Simulation summary

1. orthorhombic (Pca2_1) ZrO2(001) ferroelectric capacitor with W(110) electrodes at zero bias, 8 cation planes thick, bcc W strained to fit the film, abrupt single-domain model, polarization counted from cubic fluorite, with 1/2 N added for each outermost cation at its top interface, polarized toward the top interface: RPBE on r2SCAN+rVV10 geometries (remark: not checked against measurements) E_z in the film (+z along the out-of-plane polarization) -0.3 MV/cm
2. monoclinic ZrO2 in P21/c, Cr on Zr's site, charge +1, spin 1/2, about C1 symmetry, nucleus: O with 1 Cr at 2.04 Å and 3 Zr at 2.19 to 2.34 Å, 2.04 Å from the atom with the most spin: DD-PBE0 on HSE06 geometries isotropic ¹⁷O HFCC 0.84 MHz, A_dip(¹⁷O) (A∥ = A_iso + 2A_dip) 3.89 MHz, e²qQ/h for ¹⁷O -2.94 MHz, net spin within the atom's Voronoi cell -0.001 electrons
3. amorphous oxide of Ga and Zn in the atomic ratio 1:1, O atom (neighbours Ga at 1.88 Å (which has 4 O), Ga at 1.88 Å (4 O), Ga at 1.89 Å (4 O); 2.84 Å from the defect) at an O vacancy holding one H (charge +1; as H on metal; the missing O was bonded to 1 Ga and 3 Zn; nearest metals Zn at 2.0 Å, Zn at 2.0 Å, Ga at 2.1 Å, Zn at 2.1 Å and Ga at 3.2 Å): r2SCAN ΔSCF (remark: not checked against measurements; a learned potential made the glass; without the cell's charged background, about 0.2 eV higher per unit of positive charge) O 1s core-level binding energy shift relative to the O average in the defect-free film 0.54 eV
4. bilayer of GaSe-type GaInTe2 (Te-Ga-In-Te from the bottom) on GaSe-type GaInTe2 (Te-In-Ga-Te from the bottom) sliding from AbbA BccB to AbbA CaaC stacking, site letters run upward through the stack, cations lowercase and anions uppercase: rev-vdW-DF2 (remark: not checked against measurements) lattice constant a (taken from the isolated layer and kept fixed) 4.205 angstrom, change in electrostatic potential difference across the slab (vacuum above minus vacuum below) 115.0 mV, 2D ferroelectric polarization (half the magnitude of the out-of-plane dipole change per area on switching) 0.509 pC/m, monolayer 2D elastic constant C11 49.5 N/m, monolayer 2D elastic constant C12 11.6 N/m
5. fluorinated wurtzite ZnO(10-10), with 11.9 F per nm², ligand transfer F* + SiCl3(CH3) → Cl* + SiFCl2(CH3), which hands Cl to a top Zn atom (originally bonded to 4 F and 1 O), 1.34 nm² cell: ωB97M-V//r2SCAN+rVV10 (remark: r2SCAN+rVV10 missed its lab check on barriers; a more strongly bound state lies off this path; the surface is metastable, as it has a lower form) max_(i<j) (E_j − E_i) along the reaction path, including desorption 0.58 eV
6. Zr grain-boundary diffusion in the Σ = 11 (113)[1-10] symmetric tilt GB of FCC Al: PBEsol (remark: the same calculation in r2SCAN missed its lab check) activation energy for diffusion along [1-10] (including any defect formation energy) 1.55 eV, activation energy for diffusion along [33-2] (including any defect formation energy) 2.08 eV, activation energy difference relative to bulk diffusion, along the easiest direction -0.40 eV, ΔQ + E_seg for the direction of lowest activation energy, with ΔQ = Q_gb − Q_bulk -0.74 eV
7. single O vacancy near where HfO2 meets the In-terminated (001) face of InP, 3.3 Å into the amorphous HfO2 from interface 1, the upper cation-terminated (001) face of InP against HfO2, at a site bonded to 4 Hf, Fermi level at the VBM of InP, against O2 molecules: r2SCAN (remark: one site in one model; not checked against measurements) defect formation energy in charge state +1 4.59 eV, defect formation energy in charge state 0 6.31 eV
8. O interstitial defect in the vicinity of the monoclinic HfO2(001)/a-SiO2 interface, 2.2 Å into the monoclinic HfO2 from interface 1, bonded to 2 Hf + 1 O at charge +2, bonded to 2 Hf + 1 Si at charge -2: TASK (remark: one site in one model; the defect moves or rebonds away from this site; its depth differs with its charge; the same calculation in HSE06 missed its lab check) CTL (+1/0) relative to the m-HfO2 VBM 1.55 eV
9. amorphous In-Ga-Zn oxide (In:Ga:Zn = 2:1:3), O atom (neighbours Zn at 2.08 Å (which has 4 O), In at 2.11 Å (4 O), In at 2.11 Å (5 O), In at 2.35 Å (6 O); 1.98 Å from the defect) at an O vacancy (charge +2; the missing O was bonded to 2 In and 2 Zn; nearest metals Zn at 2.1 Å, In at 2.3 Å, In at 2.3 Å, Zn at 2.4 Å and Zn at 3.5 Å), 1 eV broadening, energy scale calibrated to ZnO's measured peak: r2SCAN with half a core hole (remark: not checked against measurements; a learned potential made the glass) X-ray absorption cross-section σ at O K-edge peak 1 of 4 0.93 Mb, maximum cross-section σ_max of O K-edge absorption peak 2 of 4 0.89 Mb, photoabsorption cross-section σ at the 3rd of 4 O K-edge peaks 0.73 Mb, O K-edge absorption cross section at the 4th of 4 peaks 0.63 Mb
10. adsorbate-free In2O3(111) (bixbyite), ligand transfer O* + MoF6 → O-MoF5* + F*, which hands F to a top In atom (originally bonded to 5 O), 1.78 nm² supercell: HSE06-D3(BJ)//r2SCAN+rVV10 (remark: not checked against measurements; the ligand ends on another atom) ΔE_rxn (separated reactants → product) -2.10 eV
11. amorphous oxide of In and Zn in the atomic ratio 1:2, O atom (neighbours Zn at 1.91 Å (which has 3 O), Zn at 1.95 Å (4 O), Zn at 2.00 Å (4 O), Zn at 2.07 Å (5 O); 2.73 Å from the defect) at an O vacancy (charge 0; the missing O was bonded to 1 In and 3 Zn; nearest metals In at 1.9 Å, Zn at 2.0 Å, Zn at 2.5 Å, Zn at 2.6 Å and Zn at 3.3 Å), 1 eV broadening, energies calibrated against the measured ZnO peak: LAK with a full core hole on r2SCAN geometries (remark: such values missed their lab check; a learned potential made the glass; the structure isn't a minimum in HSE06; includes a lasting rearrangement of the glass) leading-edge position of the O K-edge XAS at σ_abs = 0.25 Mb 532.02 eV, spectral centroid E_c of the oxygen K-edge absorption in the range 528 to 548 eV 538.61 eV, X-ray absorption peak energy E_p (O K edge, 1st of 3 peaks) 533.5 eV, position of the 2nd of 3 oxygen K-edge absorption peaks 535.1 eV, energy of the 3rd of 3 absorption maxima at the oxygen K edge 541.0 eV
12. reaction Ni(CH2CHCH2)(Cp)* → Ni(CH2CHCH2)* + (Cp)* on Ni/Si-terminated NiSi(111) precovered with 3.5 CH3 per nm², supercell area of 1.16 nm²: r2SCAN+rVV10//rev-vdW-DF2 (remark: the same calculation in rev-vdW-DF2 missed its lab check on clean surfaces' barriers; the barrier may be far too high, as the path may not begin at the reactant's lowest pose; the layer rearranges into a higher form than its reference, and a lower one may exist; the clean surface was searched harder than the layer; the clean surface's value is doubtful; it binds differently on the clean surface) coverage-induced shift of the transition-state energy from its clean-surface value, both relative to the gas phase 1.19 eV
13. ordered In0.25Al0.75P in P-43m, cubic, H at the P position, ordered alloy, under the most favorable growth conditions for the defect, Δμ_H = -0.71 eV and Δμ_P = -0.76 eV relative to the elemental phases: r2SCAN with HSE06 band edges (remark: the defect may not keep this charge in a larger cell; an unsure finite-size correction; not checked against measurements) formation energy (charge -3, Fermi level at VBM) 10.93 eV
14. amorphous TeO2, reaction Te-O + H2O → Te-OH + H-O of one molecule with one Te-O bond, at one 2.02 Å bond picked as typical, with the attacked Te bonded to 4 O, and the leaving O to 2 Te at an angle of 119° to the bond, with the molecule beside it, before it reacts: r2SCAN+rVV10 (remark: a learned potential made the glass) attacked-Te Bader charge 2.39 e, net atomic charge of the leaving O from Bader analysis -1.23 e, QTAIM charge of the molecule's O atom -1.30 e, partial charge (Bader) on the transferred H 0.63 e
15. Al–Cl bond cleavage in Al(acac)Cl* giving Al(acac)* + Cl* on RuAl(110) with Al/Ru termination, acac: acetylacetonate: rev-vdW-DF2 breaking Al-Cl bond distance at the TS 2.69 angstrom, absolute value of the transition-state imaginary frequency, frozen slab 101 1/cm, Bader charge on the adsorbate in the transition state (net) 0.58 e, ZPE difference between transition state and initial state 0.10 eV
16. (11-20) surface of 4H-SiC with H adsorbed on the remaining sites, reaction SiH3CH3(g) → SiH2CH3* + H* (dissociative adsorption; SiH2CH3 goes to the C atom and H to the Si atom) at two bonded surface atoms (bare Si and bare C), cell area 1.07 nm²: HSE06-D3(BJ)//r2SCAN+rVV10 (remark: not checked against measurements) binding energy of the reactant to the surface (negative if bound) -0.73 eV, product energy relative to the isolated reactants -2.98 eV
17. reaction Ru(C2H5)Cp(CO)2* + O* → Ru(cyclo[CCHCHCHCH])(C2H5)(CO)2* + OH* on Ru(0001) precovered with 7.5 O per nm², supercell area of 1.59 nm²: harmonic transition-state theory on rev-vdW-DF2 (remark: this method missed its lab check on clean surfaces' barriers; an adsorbed state may be short-lived; may be too fast, as any rise to the separated fragments isn't counted) 200 °C forward rate constant per site at unit coverages, log10(k/s⁻¹) 5.0, 300 °C forward rate constant per site at unit coverages, log10(k/s⁻¹) 6.3, 400 °C forward rate constant per site at unit coverages, log10(k/s⁻¹) 7.2
18. amorphous oxide of In and Zn in the atomic ratio 2:1, In atom (bonded to 6 O; 2.71 Å from the defect) at interstitial H (charge +1; as a hydroxyl; nearest metals In at 2.6 Å, In at 2.7 Å, In at 2.7 Å, Zn at 2.8 Å and In at 2.9 Å): HSE06 on r2SCAN geometries (remark: such values missed their lab check, which had only other elements; a learned potential made the glass; includes a lasting rearrangement of the glass) ¹¹⁵In C_Q 105 MHz
19. an extra W atom in hydrogenated amorphous carbon (a-C:H) with 36% H, charge +1, mean over cells' lowest sites: r2SCAN (remark: the glass is a bond-switching model) W Bader charge 1.51 e, total spin magnetic moment 1 Bohr magnetons
20. zircon-type ZrSiO4, silicon–oxygen divacancy, charge -1, spin 1/2, about C1 symmetry, nucleus: Zr with 8 O at 1.92 to 2.38 Å, 4.51 Å from the atom with the most spin: HSE06 (remark: this charge is never the stable one) net spin within the atom's Voronoi cell 0.002 electrons, N_s↑ − N_s↓ in the atom's PAW sphere 0.001 electrons, atomic d spin population ρ_d (PAW sphere) 0.001 electrons
21. an extra Pt atom in organosilicate glass (SiCOH) with CH2 as a quarter of its bridges, Fermi level at mid-gap: r2SCAN+rVV10 on r2SCAN geometries (remark: not checked against measurements; the glass is a bond-switching model) lowest-energy charge state 0.00 e
22. alpha-gallium nitride, defect pair of a native N interstitial and Sc at the Ga position, spin-polarized, total moment 1 μB at charge state +2 and 2 μB at charge state +1: HISS + one-dimensional multiphonon theory with HSE06 coupling (remark: the carrier changes its orbital on the way; from an extrapolated curve; such values missed their lab check badly, and real capture can be far faster) hole trapping cross-section at 300 K, direct multiphonon mechanism, trap charge +1 before capture 1.5e-17 cm²
23. Mg+W co-substituted rocksalt AlN (cation-site fractions: 25% Mg, 8.33% W), fully relaxed Al32Mg12W4N48 supercell, one special quasi-random structure: r2SCAN+rVV10 (remark: this method missed its lab check) energy relative to the wurtzite-type (B4) structure 62.6 meV per formula unit
24. gaseous S3, name: trisulfur: binary-encounter-Bethe (BEB) theory on Hartree-Fock orbitals with an ωB97M-V threshold (remark: not checked against measurements) Maxwell-averaged electron ionisation rate coefficient ⟨σv⟩ at T_e = 2 eV 5.4e-16 m³/s, Maxwell-averaged electron ionisation rate coefficient ⟨σv⟩ at T_e = 3 eV 3.8e-15 m³/s, Maxwell-averaged electron ionisation rate coefficient ⟨σv⟩ at T_e = 5 eV 2.1e-14 m³/s
25. zirconium (Zr) in P6_3/mmc, hexagonal, Cr diffusing interstitially: optB86b-vdW on r2SCAN geometries (remark: not checked against measurements; activation energies built on it missed their lab check) activation energy for migration in the [001] direction 0.09 eV
26. m-hafnium oxide, defect pair of Nb at the Hf position and Lu at the Hf position, charge -1, spin 1/2, about C1 symmetry, nucleus: O with 3 Hf at 2.11 to 2.27 Å and 1 Nb at 2.21 Å, 2.21 Å from the atom with the most spin: r2SCAN on HSE06 geometries (remark: in a test radical the isotropic part was over 25% off the all-electron value) isotropic ¹⁷O HFCC -2.53 MHz, A_dip(¹⁷O) (A∥ = A_iso + 2A_dip) -3.29 MHz
27. CH2CHCH2* → CH2CCH2* + H* step on Ni-terminated δ-Ni2Si(100), indexed with b < a < c, at an Cl precoverage of 1.9 nm⁻², supercell area of 1.05 nm²: harmonic transition-state theory on optB88-vdW//rev-vdW-DF2 (remark: the same calculation in rev-vdW-DF2 missed its lab check on clean surfaces' barriers; the layer rearranges into a higher form than its reference, and a lower one may exist) log10 k_b (s⁻¹ per site, unit coverages) at 300 °C 10.6
28. oxidative addition reaction Ir(CH2CHCH2)(CO)3 + H2 → IrH2(CH2CHCH2)(CO)3 in the gas phase: CCSD(T)//ωB97X-D3(BJ) (remark: the same calculation in ωB97M-V missed its lab check on transition metals' reaction enthalpies) 298 K reaction enthalpy -10.8 kJ mol⁻¹
29. H at an O vacancy site in amorphous Ga Sn oxide with Ga and Sn in the atomic ratio 1:1: r2SCAN (remark: a learned potential made the glass; not checked against measurements) standard deviation over vacancy sites of the energy change per H on trapping H from H2 gas, charge 0 for the empty and +1 for the filled vacancy, Fermi level at the conduction band minimum (CBM) 0.51 eV, standard deviation over vacancy sites of the energy change per H on trapping H from H2 gas, charge +2 for the empty and +1 for the filled vacancy, Fermi level at the conduction band minimum (CBM) 0.64 eV
30. bare α-quartz SiO2(0001), closed by siloxane bridges, C atom (bonded to 3 H and Al; one of 2 alike) of intact adsorbed AlMe2Cl, coverage 0.70 per nm²: HSE06 ΔSCF on r2SCAN+rVV10 geometries (remark: not checked against measurements) C 1s BE shift from the vapor-phase Me2AlCl value for C with bonds to 3 H and Al -1.44 eV
31. gaseous WCl5(OSiMe3)⁺, doublet, cation of: pentachloro(trimethylsiloxo)tungsten: ωB97X-D3(BJ) (remark: the ion is at best metastable) zero-point energy E_ZP 3.356 eV
32. α-alumina, Ir at the Al position, charge +3, spin 3/2, about C3 symmetry, nucleus: Ir with 6 O at 1.87 to 1.94 Å, part of the defect and with the most spin: HSE06 (remark: transition-metal guests' couplings missed their lab check; the orbital term is left out, and may be large; the isotropic part lacks core polarization; in a test radical the isotropic part was over 25% off the all-electron value) anisotropic ¹⁹³Ir hyperfine constant b (A∥ = a + 2b) 0.02 MHz